Formula; Space group; System; Theory; Result
orthorhombic TaNiB; Cmcm, No. 63; -; DFT (r2SCAN); "mass per unit volume 12.59 g/cm3; decomposition energy ΔE_d (compound minus competing phases) 27 meV/atom; total density of states (TDOS) at E_F 0.34 per eV per atom"
monoclinic LiCd₂InSe₄; Cm, No. 8; -; DFT (r2SCAN); "mass per unit volume 4.98 g/cm3; decomposition energy ΔE_d (compound minus competing phases) 17 meV/atom; cohesive energy 2.92 eV/atom"
Cd2Nb2O7; Fd-3m; -; DFT (r2SCAN); "shear modulus 86 GPa; Young modulus 221 GPa"
orthorhombic Ba₂La₂Se₅; Cmce, No. 64; (100) face; r2SCAN+rVV10; ionization energy 2.86 eV
rhombohedral Co₃Ga₂Al₂; R-3m, No. 166; -; DFT (r2SCAN); average volume per atom 12.9 Å^3/atom
CsCl-type YRh; -; -; DFT (r2SCAN); "r.m.s. velocity on the Fermi surface 5.95 10⁵ m/s; plasma energy along the a direction 4.60 eV; intraband plasma frequency for b-axis polarisation 4.60 eV; plasma energy along the c direction 4.60 eV"
LiSc3Ru2; P4/mmm; neutral Sc vacancy, Sc-rich; DFT (r2SCAN); E_f 3.20 eV
triclinic Al₇SbTe₁₆O₄₄; P1, No. 1; -; r2SCANh; computed band-gap energy 1.45 eV